Q: What does HSE06 give for the (112̄0) LaZnAsN surface (R3m, no. 160) (5.9-Å-thick slab)?
A: The density of states within about 0.2 eV of the Fermi energy is 0.453 states/eV per atom.

Task: estimate the r²SCAN result for the (101̄0) La₆RhSn₂ surface (P6̄2m, no. 189) (22.0-Å-thick slab).
Answer: density of states within about 0.2 eV of the Fermi energy 1.006 states/eV per atom